| crystal | symmetry | method | net moment [μB/atom] |
|---|---|---|---|
| Ca3Sc8In3S16 | C2/m | r²SCAN+rVV10 | 0.00 |
| calcium magnesium selenide Ca<sub>3</sub>MgSe<sub>4</sub> | Pm-3m | r²SCAN+rVV10 | 0.00 |